DFT results

When Ga3AlN3Sb [#8] ((001) in-plane biaxial strain of +2.4%, no out-of-plane cell relaxation) is calculated with r2SCAN, the softest optical mode frequency at q = 0 (negative if unstable) is 109.6 cm-1.
We ran PBEsol on CsRbCa2Bi2 [#99] and found that its softest optical mode frequency at q = 0 (negative if unstable) is 42.90 cm-1.
We ran PET-MAD-S 1.6 (machine-learned potential) on SrBeSbH [#156] and found that its softest optical mode frequency at q = 0 (negative if unstable) is 120.9 cm-1.
We ran PET-OMat-S (machine-learned potential) on Cr2Mn3Al [#123] (P = 10 GPa) and found that its softest optical mode frequency at q = 0 (negative if unstable) is 147.2 cm-1.
When VW2CN2 [#5] (P = 15 GPa) is calculated with PBEsol, the softest optical mode frequency at q = 0 (negative if unstable) is 237.1 cm-1.
We ran r2SCAN on tetragonal Cu2CdGeSe4 (uniaxial strain ∥ [100]: +1.6%) and found that its softest optical mode frequency at q = 0 (negative if unstable) is 45.82 cm-1.
We ran EAM (force field) on Ag4Al [#71] and found that its softest optical mode frequency at q = 0 (negative if unstable) is 52.48 cm-1.
When PbSn [#166] is calculated with PBEsol, the softest optical mode frequency at q = 0 (negative if unstable) is 18.80 cm-1.
When L12 FePd3 (under biaxial strain of +4.5% in the (110) plane) is calculated with r2SCAN, the softest optical mode frequency at q = 0 (negative if unstable) is 89.81 cm-1.
When Cd3ZnS3Te [Pm] is calculated with Stillinger-Weber (force field), the softest optical mode frequency at q = 0 (negative if unstable) is 79.30 cm-1.
When ZrTiCu [#107] is calculated with HSE06, the softest optical mode frequency at q = 0 (negative if unstable) is 153.3 cm-1.
We ran PBEsol on Sn4MgS5 [#166] and found that its softest optical mode frequency at q = 0 (negative if unstable) is 41.09 cm-1.
When Ti3Si [#223] is calculated with LDA, the softest optical mode frequency at q = 0 (negative if unstable) is 177.6 cm-1.
We ran SevenNet-l3i5 (machine-learned potential) on Sn3Si7 [#119] and found that its softest optical mode frequency at q = 0 (negative if unstable) is 42.63 cm-1.
We ran MACE-MPA-0 (machine-learned potential) on Ga2AlBSb4 [#156] (under biaxial strain of -1% in the (0001) plane) and found that its softest optical mode frequency at q = 0 (negative if unstable) is 38.53 cm-1.
When ScGaCO [#166] is calculated with SevenNet-l3i5+D3(BJ) (machine-learned potential), the softest optical mode frequency at q = 0 (negative if unstable) is 107.1 cm-1.
When Lu2S2Te [Immm] is calculated with r2SCAN, the softest optical mode frequency at q = 0 (negative if unstable) is 40.65 cm-1.
We ran PET-OMAD-S+D3(BJ) (machine-learned potential) on GaAlTe2 [#187] and found that its softest optical mode frequency at q = 0 (negative if unstable) is 21.32 cm-1.
When Ti3MgN2 [#194] is calculated with PET-MAD-S 1.6 (machine-learned potential), the softest optical mode frequency at q = 0 (negative if unstable) is 50.08 cm-1.
We ran PET-MAD-S 1.6 (machine-learned potential) on NiAs-type SnCu (under biaxial strain of +2% in the (0001) plane) and found that its softest optical mode frequency at q = 0 (negative if unstable) is 92.48 cm-1.
When HfSnO4 [I-4m2] (+0.8% biaxial strain in the (110) plane) is calculated with PBEsol, the softest optical mode frequency at q = 0 (negative if unstable) is 124.6 cm-1, the average lattice thermal conductivity at 300 K is 18.57 W/(m K), the lattice thermal conductivity perpendicular to the c axis at 300 K is 22.61 W/(m K), the κ_ph ∥ c at 300 K is 10.49 W/(m K) and the isotropic average of the lattice thermal conductivity tensor at 300 K in the absence of isotopic disorder is 18.80 W/(m K).
We ran MACE-MPA-0 (machine-learned potential) on NbIrAgPt [Pmmm] and found that its softest optical mode frequency at q = 0 (negative if unstable) is 59.41 cm-1.
When Hg2ZnSTe2 [#8] is calculated with PET-MAD-S 1.6 (machine-learned potential), the softest optical mode frequency at q = 0 (negative if unstable) is 23.84 cm-1.
When Ba2ZnAl [#160] is calculated with HISS, the softest optical mode frequency at q = 0 (negative if unstable) is 49.21 cm-1.